Simulation summary

orthorhombic SrSn₂Se₃(001) [Immm, no. 71] (top layer SnSe, then SrSe, from the bulk band edges) was studied in HSE, where its ionization energy equals 5.30 eV.
Within HSE, the (100) facet of monoclinic MgP₂O₆ (magnesium metaphosphate) [C2/c, no. 15] (top layer 2 O, then P and O, from the bulk band edges) is found to have an ionization energy of 12.18 eV.
The (113) surface of Ba3Sc2O5S [P4/mmm] (ending in half a plane of Sc2S over 2 O, from the bulk band edges) was studied in r²SCAN, where its ionization energy equals 3.02 eV.
The (110) surface of In3GaP4 [P-43m] (ending in InGaP2 over P, from the bulk band edges) was studied in r²SCAN, where its ionization energy equals 5.50 eV.
Within HSE, orthorhombic CrMoO₄(111) [Cmm2, no. 35] (top layer half a layer of Cr, then O and MoO, from the bulk band edges) is found to have an ionization energy of 6.92 eV.
Within HSE, monoclinic Li₄Ca₂MgSi₂N₆(20-1) [C2/m, no. 12] (top layer Li₂Si, then 2 N, from the bulk band edges) is found to have an ionization energy of 3.78 eV.
The (010) facet of orthorhombic VO₂ (vanadium dioxide) [Pca2₁, no. 29] (top layer O, then V, O and O, from the bulk band edges) was studied in r2SCAN+U, where its ionization energy equals 6.68 eV.
Within HSE, monoclinic BiMgVO₅(10-1) [P2₁/c, no. 14] (top layer half a layer of O, then half a layer of O, O, BiMg, O, V, 2 O, V, O, BiMg, O, 2 O, 2 O and O, from the bulk band edges) is found to have an ionization energy of 7.65 eV.